Simulation summary

- RbLaAl2As2 in Pm, Sb substituting for As (3-fold site), 1 in 8: DFT (PBE) substitution energy E_sub 0.42 eV
- wurtzite AlN in No. 186, (10-10) slab, 16.3-Å-thick slab: r2SCAN meta-GGA computed band gap 3.26 eV; vs experiment: bulk AlN (hexagonal, P63mc): band gap 6.3 eV
- Na4SnS4 in P-421c, (001) surface, 3.5 Å film: WC computed band gap 2.20 eV; vs experiment: bulk Na4SnS4 (tetragonal, second modification): band gap 3.25 eV
- BiNb₂SbS₄ in No. 164, P-on-S substitution (site 2 of 2), 1/16 substitution: SevenNet-l3i5 (machine-learned potential) substitution energy E_sub 0.75 eV